Relaxed structures from a DFT study of these cases:
- a 2-atom Mg cluster on α-cristobalite SiO2(101) with 2.4 OSiMe3 and 2.4 OH per nm²
- a single Mg adatom on α-cristobalite SiO2(101) with 2.4 OSiMe3 and 2.4 OH per nm²
- a 3-atom Mg cluster on α-cristobalite SiO2(101) with 2.4 OSiMe3 and 2.4 OH per nm²
- a 4-atom Mg cluster on α-cristobalite SiO2(101) with 2.4 OSiMe3 and 2.4 OH per nm²
- a 5-atom Mg cluster on α-cristobalite SiO2(101) with 2.4 OSiMe3 and 2.4 OH per nm²
- a 6-atom Mg cluster on α-cristobalite SiO2(101) with 2.4 OSiMe3 and 2.4 OH per nm²

They can include metastable forms and reference structures, such as a clean host or a free molecule. Learned potentials proposed many of the starting structures, and made any amorphous part.

A slab (C12H48Mg3O64Si36), relaxed in PBEsol with the first 40 atoms held:
163
Lattice="12.8567 0 0 -2.0524 12.6918 0 0 0 30.6" pbc="T T F"
H 7.08 2.814 2
H 3.353 5.987 2
H -0.375 9.16 2
H 8.755 12.333 2
H 1.73 0.184 2.474
H 10.859 3.357 2.474
H 7.132 6.53 2.474
H 3.405 9.703 2.474
O 5.86 1.102 3.332
O 2.133 4.275 3.332
O 11.262 7.448 3.332
O 7.535 10.621 3.332
Si 6.589 2.542 3.355
Si 2.862 5.715 3.355
Si -0.866 8.888 3.355
Si 8.264 12.061 3.355
Si 2.254 0.294 3.843
O 9.266 0.518 3.774
Si 11.383 3.467 3.843
O 5.539 3.691 3.774
Si 7.656 6.64 3.843
O 1.812 6.864 3.774
Si 3.929 9.813 3.843
O 10.942 10.037 3.774
O 0 2.816 3.898
O 9.129 5.989 3.898
O 5.402 9.162 3.898
O 1.675 12.335 3.898
Si 5.232 0.017 4.345
O 2.383 1.84 4.29
Si 1.505 3.19 4.345
O 11.512 5.013 4.29
Si 10.634 6.363 4.345
O 7.785 8.186 4.29
Si 6.907 9.536 4.345
O 4.058 11.358 4.29
O 7.806 2.577 4.414
O 4.078 5.75 4.414
O 0.351 8.923 4.414
O 9.48 12.096 4.414
Si 9.105 1.723 4.846
O 10.418 2.671 4.883
Si 5.378 4.89 4.859
O 6.686 5.846 4.882
Si 1.653 8.065 4.854
O 2.959 9.023 4.884
Si 10.78 11.237 4.862
O -0.765 12.189 4.882
O 5.282 0.645 5.842
O 10.688 6.989 5.844
O 1.558 3.807 5.852
O 6.91 10.126 5.872
O 8.863 1.133 6.329
O 5.166 4.286 6.348
O 1.455 7.476 6.352
O 10.576 10.658 6.365
O 9.515 5.114 7.241
Si 4.845 0.243 7.346
O 0.473 1.903 7.285
Si 10.21 6.576 7.338
O 2.125 11.45 7.288
Si 1.115 3.39 7.356
O 5.805 8.28 7.377
Si 6.484 9.751 7.401
O 11.084 0.583 7.651
Si 9.598 1.21 7.769
O 7.341 3.715 7.78
Si 5.845 4.338 7.823
O 3.608 6.916 7.838
Si 2.112 7.518 7.834
O -0.123 10.144 7.82
O 3.718 1.269 7.892
O -0.006 4.42 7.913
O 9.121 7.643 7.874
Si -1.644 10.717 7.857
O 5.41 10.818 7.993
Si 12.529 0.926 8.307
O 9.726 2.73 8.328
Si 8.834 4.087 8.301
Si 1.383 10.441 8.305
O 6.102 0.31 8.356
O 2.366 3.454 8.386
O 5.964 5.859 8.375
O 11.466 6.594 8.361
Si 5.098 7.238 8.406
O 2.19 9.045 8.407
O 7.762 9.808 8.398
O -1.557 12.227 8.447
O 8.726 0.34 8.806
O 4.953 3.449 8.841
O 1.204 6.633 8.829
Si 3.609 2.543 8.9
Si -0.134 5.714 8.89
Si 8.999 8.889 8.912
O 10.349 9.794 8.859
Si 5.318 12.152 8.918
O 12.409 1.553 9.801
O 8.866 4.667 9.82
H 12.078 2.464 9.887
O 5.147 7.756 9.937
O 1.459 11.027 9.863
H 1.122 11.932 10.028
H 8.271 5.403 10.051
O 3.379 1.976 10.395
O -0.336 5.221 10.413
H 4.405 8.222 10.395
O 8.798 8.341 10.406
O 5.119 11.849 10.495
H 7.541 2.357 10.702
H -0.046 8.192 10.729
H 11.049 8.037 10.959
H 5.886 1.842 11.115
H 6.406 9.896 11.142
H 9.872 0.885 11.22
H 6.654 6.27 11.201
H 3.537 4.961 11.302
C -0.832 7.854 11.429
C 6.928 1.855 11.468
Mg 2.418 9.836 11.478
H 0.771 3.387 11.556
Si 7.582 0.141 11.809
H 5.021 4.13 11.831
Si 3.099 2.588 11.942
Si -0.49 6.075 11.858
Si 8.068 8.185 11.903
C 9.429 0.282 12.026
H 0.82 1.661 11.983
C 3.945 4.246 12.035
C 7.348 6.47 12.035
H 7.899 12.007 12.046
H 8.104 5.673 12.11
C 6.743 9.464 12.094
C 1.26 2.645 12.205
H 10.117 5.101 12.222
H 1.906 6.561 12.208
H -0.751 8.492 12.326
H 6.978 2.476 12.378
H 5.852 9.008 12.568
H 7.088 10.277 12.749
C 11.049 5.161 12.803
C 1.109 6.083 12.809
H 9.634 0.797 12.98
H 11.394 4.13 12.986
H 3.839 4.702 13.034
H 6.735 6.421 12.954
H 3.435 0.381 13.057
H 1.457 5.094 13.133
H 9.846 9.433 13.12
C 3.809 1.411 13.195
H 4.907 1.385 13.188
H 3.631 11.968 13.172
H 1.032 2.892 13.255
H 10.075 7.677 13.333
C 9.322 8.473 13.253
C 4.724 12.065 13.306
H 5.126 11.06 13.51
H 0.962 6.705 13.713
H 10.835 5.621 13.78
Mg 3.689 8.055 13.916
H 3.489 1.74 14.198
H 8.778 8.522 14.211
H 4.893 12.689 14.2
Mg 1.446 10.069 14.424

A slab (C12H48Mg3O64Si36), relaxed in rev-vdW-DF2 with the first 40 atoms held:
163
Lattice="12.8567 0 0 -2.0524 12.6918 0 0 0 30.6" pbc="T T F"
H 7.08 2.814 2
H 3.353 5.987 2
H -0.375 9.16 2
H 8.755 12.333 2
H 1.73 0.184 2.474
H 10.859 3.357 2.474
H 7.132 6.53 2.474
H 3.405 9.703 2.474
O 5.86 1.102 3.332
O 2.133 4.275 3.332
O 11.262 7.448 3.332
O 7.535 10.621 3.332
Si 6.589 2.542 3.355
Si 2.862 5.715 3.355
Si -0.866 8.888 3.355
Si 8.264 12.061 3.355
Si 2.254 0.294 3.843
O 9.266 0.518 3.774
Si 11.383 3.467 3.843
O 5.539 3.691 3.774
Si 7.656 6.64 3.843
O 1.812 6.864 3.774
Si 3.929 9.813 3.843
O 10.942 10.037 3.774
O 0 2.816 3.898
O 9.129 5.989 3.898
O 5.402 9.162 3.898
O 1.675 12.335 3.898
Si 5.232 0.017 4.345
O 2.383 1.84 4.29
Si 1.505 3.19 4.345
O 11.512 5.013 4.29
Si 10.634 6.363 4.345
O 7.785 8.186 4.29
Si 6.907 9.536 4.345
O 4.058 11.358 4.29
O 7.806 2.577 4.414
O 4.078 5.75 4.414
O 0.351 8.923 4.414
O 9.48 12.096 4.414
Si 9.105 1.721 4.85
O 10.42 2.671 4.892
Si 5.377 4.886 4.867
O 6.688 5.846 4.892
Si 1.649 8.062 4.859
O 2.962 9.019 4.894
Si 10.778 11.232 4.872
O -0.764 12.188 4.893
O 5.281 0.653 5.841
O 10.704 7.003 5.84
O 1.555 3.817 5.852
O 6.895 10.142 5.874
O 8.862 1.122 6.332
O 1.419 7.459 6.348
O 5.166 4.268 6.353
O 10.563 10.637 6.37
O 9.501 5.116 7.202
Si 4.798 0.253 7.335
O 0.448 1.91 7.276
Si 10.194 6.585 7.324
O 2.069 11.459 7.266
Si 1.087 3.403 7.354
O 5.76 8.287 7.353
Si 6.441 9.762 7.398
O 11.076 0.551 7.684
Si 9.593 1.199 7.777
O 7.34 3.699 7.806
Si 5.841 4.325 7.834
O 3.582 6.868 7.795
Si 2.093 7.505 7.825
O 9.086 7.657 7.827
O -0.144 10.08 7.84
O 3.669 1.296 7.851
O -0.043 4.441 7.892
Si -1.657 10.688 7.869
O 5.358 10.823 8.005
Si 12.537 0.91 8.31
O 9.738 2.728 8.325
Si 8.847 4.09 8.287
Si 1.368 10.424 8.299
O 6.041 0.319 8.37
O 2.327 3.477 8.403
O 5.963 5.86 8.367
O 11.422 6.602 8.386
Si 5.065 7.221 8.372
O 2.215 9.043 8.376
O 7.709 9.806 8.416
O -1.534 12.212 8.433
O 8.687 0.346 8.801
O 4.93 3.447 8.85
O 1.174 6.649 8.841
Si 3.574 2.548 8.893
Si -0.163 5.72 8.897
Si 8.952 8.876 8.903
O 10.301 9.795 8.878
Si 5.268 12.168 8.925
O 12.443 1.54 9.809
O 8.912 4.712 9.796
H 12.066 2.43 9.913
O 5.06 7.74 9.912
O 1.439 11.035 9.852
H 8.39 5.511 9.983
H 1.057 11.924 10.009
H 4.344 8.305 10.281
O 3.342 1.954 10.381
O -0.346 5.211 10.42
O 8.733 8.253 10.372
O 5.09 11.913 10.517
H 7.64 2.424 10.557
H -0.105 8.204 10.779
H 10.992 7.982 10.91
H 6.278 9.802 10.999
H 6.011 1.965 11.092
H 3.343 4.998 11.185
H 6.53 6.213 11.204
H 7.994 12.164 11.23
H 9.964 1.233 11.371
C 7.071 1.969 11.38
C -0.914 7.834 11.432
H 0.698 3.272 11.606
H 4.903 4.263 11.628
Mg 2.429 9.952 11.603
Si 7.708 0.247 11.75
C 9.589 0.293 11.801
Si 3.082 2.616 11.916
C 3.839 4.325 11.903
Si -0.554 6.054 11.872
Si 7.957 8.161 11.861
C 7.197 6.46 12.042
C 6.689 9.511 11.971
H 0.851 1.57 12.099
H 10.06 5.018 12.14
H 7.941 5.661 12.176
C 1.25 2.583 12.259
H 7.191 2.627 12.256
H -0.912 8.469 12.331
H 1.831 6.577 12.369
H 7.134 10.398 12.442
H 5.842 9.184 12.598
H 9.957 0.23 12.838
C 10.96 5.107 12.764
H 3.776 4.793 12.897
C 1.002 6.087 12.905
H 6.567 6.468 12.949
H 3.647 0.469 13.041
H 11.321 4.087 12.971
H 9.684 9.426 13.119
C 3.914 1.53 13.185
H 5.007 1.617 13.176
H 1.338 5.102 13.248
H 1.055 2.863 13.307
C 9.172 8.46 13.251
H 3.881 12.126 13.315
H 9.928 7.676 13.369
C 4.967 12.293 13.367
H 10.687 5.565 13.726
H 5.442 11.349 13.666
H 0.791 6.696 13.801
H 7.206 0.338 14.165
H 3.563 1.818 14.19
H 8.597 8.518 14.191
Mg 3.637 8.593 14.454
Mg 0.995 10.432 14.461

A slab (C12H48Mg4O64Si36), relaxed in r2SCAN+rVV10 with the first 40 atoms held:
164
Lattice="12.8567 0 0 -2.0524 12.6918 0 0 0 30.6" pbc="T T F"
H 7.08 2.814 2
H 3.353 5.987 2
H -0.375 9.16 2
H 8.755 12.333 2
H 1.73 0.184 2.474
H 10.859 3.357 2.474
H 7.132 6.53 2.474
H 3.405 9.703 2.474
O 5.86 1.102 3.332
O 2.133 4.275 3.332
O 11.262 7.448 3.332
O 7.535 10.621 3.332
Si 6.589 2.542 3.355
Si 2.862 5.715 3.355
Si -0.866 8.888 3.355
Si 8.264 12.061 3.355
Si 2.254 0.294 3.843
O 9.266 0.518 3.774
Si 11.383 3.467 3.843
O 5.539 3.691 3.774
Si 7.656 6.64 3.843
O 1.812 6.864 3.774
Si 3.929 9.813 3.843
O 10.942 10.037 3.774
O 0 2.816 3.898
O 9.129 5.989 3.898
O 5.402 9.162 3.898
O 1.675 12.335 3.898
Si 5.232 0.017 4.345
O 2.383 1.84 4.29
Si 1.505 3.19 4.345
O 11.512 5.013 4.29
Si 10.634 6.363 4.345
O 7.785 8.186 4.29
Si 6.907 9.536 4.345
O 4.058 11.358 4.29
O 7.806 2.577 4.414
O 4.078 5.75 4.414
O 0.351 8.923 4.414
O 9.48 12.096 4.414
Si 9.103 1.722 4.837
Si 5.376 4.891 4.848
Si 1.649 8.069 4.839
O 10.411 2.671 4.867
O 6.681 5.845 4.867
O 2.958 9.016 4.866
Si 10.778 11.235 4.854
O -0.774 12.191 4.866
O 5.285 0.635 5.836
O 10.675 7.002 5.827
O 6.941 10.15 5.847
O 1.516 3.803 5.851
O 8.881 1.121 6.312
O 5.18 4.295 6.335
O 1.427 7.486 6.322
O 10.589 10.64 6.344
O 9.613 5.072 7.228
O 2.13 11.409 7.239
Si 4.846 0.19 7.323
O 0.486 1.892 7.306
Si 10.25 6.556 7.317
O 5.886 8.228 7.268
Si 6.516 9.714 7.344
Si 1.121 3.376 7.361
O 11.096 0.574 7.652
O 7.377 3.769 7.728
O 3.639 6.935 7.653
Si 9.6 1.161 7.753
Si 5.865 4.325 7.8
Si 2.143 7.526 7.766
O -0.101 10.101 7.781
Si -1.611 10.672 7.825
O 3.738 1.221 7.881
O 9.141 7.575 7.893
O 5.406 10.729 7.938
O 0.023 4.382 7.996
O 6.116 0.238 8.315
Si 12.55 0.882 8.295
O 9.69 2.673 8.327
O 2.419 3.436 8.321
Si 8.875 4.066 8.263
O 11.541 6.612 8.279
Si 5.103 7.227 8.27
O 7.779 9.765 8.344
Si 1.398 10.424 8.3
O 5.913 5.835 8.39
O 2.217 9.029 8.368
O -1.545 12.185 8.401
O 8.729 0.247 8.746
Si 3.642 2.515 8.845
O 5.004 3.386 8.786
O 1.29 6.595 8.757
O 10.356 9.752 8.807
Si -0.082 5.747 8.864
Si 9.01 8.86 8.873
Si 5.321 12.065 8.853
O 12.445 1.479 9.799
O 8.905 4.662 9.77
O 5.023 7.83 9.776
O 1.435 11.055 9.795
H 12.051 2.349 9.918
H 8.445 5.488 9.948
H 4.649 8.709 9.893
H 1.074 11.938 9.928
O 3.391 1.996 10.345
O -0.312 5.44 10.426
O 8.751 8.339 10.364
H 0.046 8.548 10.411
O 5.141 11.677 10.401
H 7.656 2.124 10.721
H 11.217 8.26 10.843
H 5.96 1.704 10.97
H 3.955 4.934 11.208
C -0.616 8.193 11.207
H 9.867 0.279 11.348
C 6.955 1.651 11.414
H 0.96 3.671 11.382
H 2.313 6.829 11.383
H 6.439 9.881 11.355
H 6.966 6.021 11.518
Si -0.12 6.478 11.724
H 5.287 3.93 11.784
Si 5.415 12.588 11.778
Si 3.182 2.653 11.863
Si 8.152 8.155 11.897
H 0.819 2.035 12.027
C 4.239 4.187 11.953
H -0.508 8.892 12.041
C 1.372 2.973 12.112
H 8.618 5.679 12.079
H 5.709 8.443 12.059
C 6.571 9.11 12.115
C 7.769 6.355 12.183
C 1.67 6.57 12.228
C 7.231 12.607 12.198
H 6.955 2.251 12.329
H 7.625 11.633 12.486
H 2.037 5.642 12.665
H 10.654 5.729 12.839
H 3.348 11.702 12.783
H 3.265 0.424 12.924
H 4.164 4.662 12.938
H 9.705 9.814 12.876
H 9.456 0.604 13.03
H 1.779 7.362 12.978
C 3.719 1.398 13.122
H 1.193 3.379 13.112
C 11.712 5.768 13.102
H 10.312 8.181 13.148
C 9.409 8.789 13.114
H 6.566 9.595 13.093
C 4.385 11.795 13.108
H 4.799 1.269 13.154
H 7.39 6.241 13.205
H 12.034 4.747 13.32
H 4.75 10.792 13.334
H 11.811 6.353 14.021
H 4.398 12.374 14.035
H 3.392 1.713 14.118
H 8.97 8.793 14.115
Mg 4.484 7.208 14.918
Mg 5.739 4.283 15.921
Mg 2.467 5.072 15.873
Mg 1.645 8.287 16.245

A slab (C12H48Mg4O64Si36), relaxed in r2SCAN+rVV10 with the first 40 atoms held:
164
Lattice="12.8567 0 0 -2.0524 12.6918 0 0 0 30.6" pbc="T T F"
H 7.08 2.814 2
H 3.353 5.987 2
H -0.375 9.16 2
H 8.755 12.333 2
H 1.73 0.184 2.474
H 10.859 3.357 2.474
H 7.132 6.53 2.474
H 3.405 9.703 2.474
O 5.86 1.102 3.332
O 2.133 4.275 3.332
O 11.262 7.448 3.332
O 7.535 10.621 3.332
Si 6.589 2.542 3.355
Si 2.862 5.715 3.355
Si -0.866 8.888 3.355
Si 8.264 12.061 3.355
Si 2.254 0.294 3.843
O 9.266 0.518 3.774
Si 11.383 3.467 3.843
O 5.539 3.691 3.774
Si 7.656 6.64 3.843
O 1.812 6.864 3.774
Si 3.929 9.813 3.843
O 10.942 10.037 3.774
O 0 2.816 3.898
O 9.129 5.989 3.898
O 5.402 9.162 3.898
O 1.675 12.335 3.898
Si 5.232 0.017 4.345
O 2.383 1.84 4.29
Si 1.505 3.19 4.345
O 11.512 5.013 4.29
Si 10.634 6.363 4.345
O 7.785 8.186 4.29
Si 6.907 9.536 4.345
O 4.058 11.358 4.29
O 7.806 2.577 4.414
O 4.078 5.75 4.414
O 0.351 8.923 4.414
O 9.48 12.096 4.414
Si 9.103 1.722 4.836
Si 5.377 4.892 4.846
Si 1.648 8.068 4.841
O 10.41 2.671 4.867
O 6.682 5.846 4.867
O 2.957 9.016 4.867
Si 10.778 11.234 4.856
O -0.774 12.191 4.867
O 5.277 0.635 5.836
O 10.68 7.005 5.827
O 6.932 10.158 5.843
O 1.524 3.8 5.85
O 8.883 1.12 6.311
O 5.185 4.295 6.333
O 1.43 7.484 6.327
O 10.59 10.639 6.348
O 9.64 5.064 7.219
Si 4.854 0.191 7.328
O 0.519 1.885 7.324
Si 10.266 6.553 7.319
O 5.887 8.23 7.261
Si 6.517 9.717 7.341
O 2.139 11.409 7.259
Si 1.143 3.374 7.364
O 11.115 0.58 7.633
Si 9.616 1.159 7.745
O 7.395 3.776 7.716
O 3.643 6.932 7.659
Si 5.881 4.327 7.791
Si 2.146 7.522 7.772
O -0.099 10.098 7.784
Si -1.612 10.663 7.83
O 3.747 1.217 7.9
O 9.149 7.557 7.909
O 0.04 4.377 7.993
O 5.41 10.722 7.959
O 6.139 0.249 8.301
Si 12.562 0.877 8.297
O 9.703 2.668 8.326
O 2.445 3.447 8.317
Si 8.893 4.064 8.252
O 11.557 6.607 8.283
Si 5.111 7.226 8.266
O 7.792 9.765 8.324
Si 1.399 10.418 8.309
O 5.927 5.837 8.383
O 2.222 9.026 8.372
O -1.546 12.173 8.415
O 8.756 0.236 8.739
Si 3.663 2.523 8.85
O 5.031 3.382 8.779
O 1.298 6.593 8.771
O 10.361 9.736 8.812
Si -0.07 5.737 8.869
Si 9.007 8.852 8.875
Si 5.335 12.073 8.851
O 12.436 1.47 9.803
O 8.928 4.666 9.757
O 5.045 7.829 9.772
O 1.428 11.036 9.81
H 12.067 2.352 9.915
H 8.427 5.466 9.942
H 4.649 8.697 9.898
H 1.049 11.909 9.955
O 3.417 2.031 10.36
O -0.303 5.397 10.422
O 8.711 8.351 10.366
O 5.147 11.723 10.408
H -0.021 8.496 10.534
H 7.735 2.158 10.628
H 11.127 8.165 10.832
H 6.03 1.804 10.917
H 3.799 5.059 11.048
H 9.909 0.319 11.332
C 7.03 1.733 11.348
H 6.778 6.057 11.252
C -0.734 8.105 11.266
H 6.373 9.894 11.308
H 0.924 3.635 11.41
H 5.215 4.152 11.582
H 2.19 6.835 11.674
Si 3.214 2.765 11.844
C 4.168 4.365 11.807
Si -0.241 6.385 11.771
Si 5.445 12.667 11.756
Si 8.024 8.108 11.854
H 0.912 1.972 11.994
H 8.328 5.606 12.008
C 7.509 6.326 12.02
C 1.387 2.949 12.121
H 5.614 8.544 12.146
H -0.707 8.782 12.126
C 6.511 9.163 12.104
H 7.065 2.367 12.238
C 7.263 12.655 12.179
C 1.49 6.501 12.443
H 7.637 11.673 12.468
H 10.465 5.516 12.633
H 4.131 4.88 12.77
H 3.362 11.865 12.784
H 1.856 5.563 12.856
H 9.492 0.648 13.014
C 11.487 5.579 13.01
H 6.998 6.213 12.981
H 9.633 9.586 13.007
H 6.592 9.705 13.047
H 3.481 0.633 13.056
H 4.976 1.575 13.137
H 1.174 3.302 13.133
C 4.403 11.925 13.106
C 3.89 1.642 13.156
H 11.83 4.559 13.203
H 1.503 7.246 13.245
H 10.141 7.907 13.171
C 9.273 8.563 13.153
H 4.737 10.912 13.333
H 11.471 6.113 13.962
H 4.438 12.509 14.028
H 3.591 2.006 14.144
H 8.8 8.523 14.138
Mg -2.007 12.47 14.318
Mg 0.356 10.585 14.717
Mg 10.77 10.365 16.538
Mg 1.848 0.066 16.78

A slab (C12H48Mg4O64Si36), relaxed in r2SCAN+rVV10 with the first 40 atoms held:
164
Lattice="12.8567 0 0 -2.0524 12.6918 0 0 0 30.6" pbc="T T F"
H 7.08 2.814 2
H 3.353 5.987 2
H -0.375 9.16 2
H 8.755 12.333 2
H 1.73 0.184 2.474
H 10.859 3.357 2.474
H 7.132 6.53 2.474
H 3.405 9.703 2.474
O 5.86 1.102 3.332
O 2.133 4.275 3.332
O 11.262 7.448 3.332
O 7.535 10.621 3.332
Si 6.589 2.542 3.355
Si 2.862 5.715 3.355
Si -0.866 8.888 3.355
Si 8.264 12.061 3.355
Si 2.254 0.294 3.843
O 9.266 0.518 3.774
Si 11.383 3.467 3.843
O 5.539 3.691 3.774
Si 7.656 6.64 3.843
O 1.812 6.864 3.774
Si 3.929 9.813 3.843
O 10.942 10.037 3.774
O 0 2.816 3.898
O 9.129 5.989 3.898
O 5.402 9.162 3.898
O 1.675 12.335 3.898
Si 5.232 0.017 4.345
O 2.383 1.84 4.29
Si 1.505 3.19 4.345
O 11.512 5.013 4.29
Si 10.634 6.363 4.345
O 7.785 8.186 4.29
Si 6.907 9.536 4.345
O 4.058 11.358 4.29
O 7.806 2.577 4.414
O 4.078 5.75 4.414
O 0.351 8.923 4.414
O 9.48 12.096 4.414
Si 9.103 1.722 4.835
Si 5.377 4.892 4.847
Si 1.648 8.068 4.841
O 10.411 2.671 4.867
O 6.682 5.846 4.867
O 2.957 9.016 4.867
Si 10.778 11.234 4.856
O -0.774 12.191 4.867
O 5.278 0.636 5.836
O 10.679 7.006 5.827
O 6.933 10.158 5.844
O 1.523 3.8 5.85
O 8.881 1.119 6.309
O 5.187 4.295 6.334
O 1.43 7.484 6.327
O 10.59 10.64 6.348
O 9.623 5.074 7.218
Si 4.844 0.2 7.326
O 0.502 1.894 7.326
Si 10.255 6.56 7.318
O 5.871 8.24 7.262
Si 6.508 9.723 7.341
O 2.124 11.42 7.259
Si 1.132 3.381 7.363
O 11.107 0.574 7.637
Si 9.611 1.162 7.744
O 7.388 3.775 7.731
O 3.635 6.932 7.67
Si 5.877 4.333 7.796
Si 2.14 7.528 7.774
O -0.105 10.098 7.791
Si -1.616 10.667 7.832
O 3.741 1.235 7.886
O 9.139 7.571 7.898
O 5.404 10.738 7.948
O 0.03 4.393 7.981
O 6.124 0.256 8.305
Si 12.553 0.88 8.298
O 9.707 2.675 8.314
O 2.429 3.453 8.323
Si 8.891 4.067 8.255
O 11.541 6.613 8.288
Si 5.105 7.232 8.27
O 7.778 9.769 8.332
Si 1.393 10.424 8.312
O 5.927 5.846 8.379
O 2.222 9.034 8.367
O -1.548 12.179 8.411
O 8.742 0.251 8.742
Si 3.652 2.532 8.847
O 5.016 3.398 8.784
O 1.283 6.607 8.774
O 10.349 9.746 8.813
Si 5.325 12.083 8.849
Si -0.081 5.746 8.867
Si 8.998 8.858 8.875
O 12.424 1.47 9.805
O 8.94 4.662 9.762
O 5.045 7.832 9.777
O 1.427 11.04 9.813
H 12.059 2.354 9.916
H 4.641 8.695 9.909
H 8.429 5.452 9.961
H 1.051 11.914 9.96
O 3.409 2.025 10.353
O -0.311 5.394 10.418
O 8.711 8.349 10.364
O 5.138 11.724 10.404
H 7.691 2.166 10.634
H -0.038 8.491 10.557
H 5.992 1.788 10.928
H 11.111 8.156 10.854
H 3.812 5.037 11.103
H 6.751 6.058 11.178
H 9.887 0.382 11.322
C -0.75 8.094 11.287
H 6.373 9.888 11.283
C 6.994 1.728 11.354
H 0.928 3.642 11.4
H 5.216 4.112 11.637
H 2.177 6.816 11.675
Si 3.2 2.734 11.848
Si -0.254 6.37 11.776
Si 8.006 8.089 11.842
Si 5.433 12.666 11.754
C 4.167 4.326 11.853
H 0.886 1.973 11.96
H 8.264 5.584 11.999
C 7.455 6.316 11.975
C 1.374 2.94 12.106
C 6.52 9.179 12.097
H 7.024 2.357 12.248
H 5.612 8.579 12.182
H -0.722 8.763 12.152
C 7.255 12.68 12.161
C 1.478 6.484 12.446
H 7.65 11.696 12.416
H 10.457 5.47 12.617
H 4.12 4.822 12.825
H 3.372 11.827 12.802
H 1.845 5.547 12.86
H 6.902 6.208 12.914
H 3.44 0.567 13.001
H 9.475 0.648 13.018
C 11.477 5.541 13.002
H 6.635 9.749 13.021
H 4.932 1.505 13.143
C 3.846 1.573 13.142
H 1.153 3.281 13.121
H 9.623 9.511 13.056
C 4.415 11.911 13.114
H 11.829 4.524 13.187
H 1.495 7.232 13.246
H 10.111 7.822 13.167
C 9.251 8.488 13.163
H 4.771 10.908 13.349
H 11.448 6.065 13.96
H 4.446 12.505 14.03
H 3.526 1.906 14.133
H 8.768 8.419 14.142
Mg 10.646 12.559 14.124
Mg 0.061 10.684 14.909
Mg 10.327 10.686 16.523
Mg 1.434 0.366 16.695

A slab (C12H48Mg4O64Si36), relaxed in r2SCAN+rVV10 with the first 40 atoms held:
164
Lattice="12.8567 0 0 -2.0524 12.6918 0 0 0 30.6" pbc="T T F"
H 7.08 2.814 2
H 3.353 5.987 2
H -0.375 9.16 2
H 8.755 12.333 2
H 1.73 0.184 2.474
H 10.859 3.357 2.474
H 7.132 6.53 2.474
H 3.405 9.703 2.474
O 5.86 1.102 3.332
O 2.133 4.275 3.332
O 11.262 7.448 3.332
O 7.535 10.621 3.332
Si 6.589 2.542 3.355
Si 2.862 5.715 3.355
Si -0.866 8.888 3.355
Si 8.264 12.061 3.355
Si 2.254 0.294 3.843
O 9.266 0.518 3.774
Si 11.383 3.467 3.843
O 5.539 3.691 3.774
Si 7.656 6.64 3.843
O 1.812 6.864 3.774
Si 3.929 9.813 3.843
O 10.942 10.037 3.774
O 0 2.816 3.898
O 9.129 5.989 3.898
O 5.402 9.162 3.898
O 1.675 12.335 3.898
Si 5.232 0.017 4.345
O 2.383 1.84 4.29
Si 1.505 3.19 4.345
O 11.512 5.013 4.29
Si 10.634 6.363 4.345
O 7.785 8.186 4.29
Si 6.907 9.536 4.345
O 4.058 11.358 4.29
O 7.806 2.577 4.414
O 4.078 5.75 4.414
O 0.351 8.923 4.414
O 9.48 12.096 4.414
Si 9.103 1.722 4.838
Si 5.376 4.892 4.848
Si 1.648 8.07 4.837
O 10.411 2.671 4.866
O 6.681 5.844 4.866
O 2.958 9.015 4.866
Si 10.778 11.235 4.854
O -0.774 12.191 4.865
O 5.285 0.633 5.838
O 10.679 7 5.827
O 6.946 10.146 5.848
O 1.512 3.8 5.853
O 8.882 1.125 6.315
O 5.176 4.297 6.334
O 1.422 7.488 6.32
O 10.588 10.641 6.344
O 9.613 5.064 7.222
O 2.124 11.4 7.228
Si 4.841 0.18 7.321
O 0.48 1.886 7.304
Si 10.251 6.548 7.313
O 5.885 8.218 7.258
Si 6.515 9.704 7.341
Si 1.118 3.369 7.364
O 3.634 6.936 7.647
O 11.088 0.578 7.669
O 7.371 3.771 7.725
Si 9.59 1.162 7.762
Si 5.858 4.323 7.8
Si 2.138 7.524 7.763
O -0.108 10.099 7.787
Si -1.617 10.67 7.827
O 3.732 1.208 7.882
O 9.138 7.566 7.885
O 5.402 10.718 7.929
O 0.02 4.37 8.009
O 6.107 0.22 8.32
Si 12.547 0.882 8.301
O 9.673 2.671 8.345
O 2.416 3.423 8.323
Si 8.867 4.069 8.263
O 11.536 6.6 8.282
Si 5.098 7.225 8.266
Si 1.394 10.422 8.298
O 5.901 5.831 8.395
O 2.21 9.025 8.371
O 7.771 9.749 8.351
O -1.554 12.181 8.406
O 8.718 0.239 8.746
O 1.287 6.586 8.748
Si 3.64 2.503 8.846
O 5.001 3.375 8.78
O 10.349 9.746 8.804
Si -0.085 5.741 8.868
Si 9.008 8.846 8.871
Si 5.315 12.049 8.85
O 12.457 1.483 9.805
O 8.892 4.684 9.762
O 5.015 7.84 9.766
O 1.441 11.063 9.788
H 12.067 2.354 9.924
H 8.485 5.543 9.912
H 4.647 8.722 9.877
H 1.09 11.95 9.918
O 3.397 1.987 10.349
H 0.042 8.553 10.335
O -0.307 5.455 10.436
O 8.758 8.307 10.357
O 5.14 11.645 10.395
H 7.652 2.077 10.717
H 11.236 8.284 10.849
H 5.954 1.67 10.977
H 3.992 4.928 11.196
C -0.582 8.223 11.169
H 2.354 6.868 11.291
H 9.859 0.215 11.361
C 6.951 1.613 11.417
H 0.99 3.691 11.367
H 6.45 9.849 11.37
H 7.061 5.989 11.665
Si -0.07 6.519 11.708
H 5.321 3.911 11.757
Si 5.402 12.547 11.78
Si 3.201 2.658 11.863
C 4.278 4.179 11.939
Si 8.201 8.166 11.911
H 5.747 8.378 12.031
H -0.434 8.944 11.978
H 0.831 2.075 12.06
C 1.397 3.008 12.114
H 8.756 5.712 12.104
C 6.588 9.068 12.118
C 1.735 6.616 12.156
C 7.215 12.562 12.214
H 6.961 2.218 12.328
C 7.897 6.364 12.267
H 7.601 11.591 12.523
H 2.114 5.692 12.591
H 9.739 9.906 12.765
H 3.32 11.675 12.768
H 4.22 4.655 12.925
H 10.734 5.853 12.935
H 1.864 7.414 12.896
H 3.241 0.444 12.96
H 9.44 0.572 13.035
C 3.723 1.409 13.134
H 1.23 3.446 13.103
C 11.805 5.856 13.139
H 10.371 8.303 13.138
C 9.459 8.895 13.073
H 6.55 9.535 13.105
C 4.359 11.747 13.095
H 4.8 1.252 13.155
H 7.6 6.256 13.315
H 4.709 10.735 13.302
H -0.754 4.828 13.36
H -0.883 6.453 14.04
H 4.38 12.307 14.033
H 3.418 1.751 14.128
H 9.031 8.96 14.077
Mg 4.55 7.175 14.828
Mg 2.426 5.239 15.845
Mg 5.623 4.349 16.142
Mg 1.84 8.484 16.136
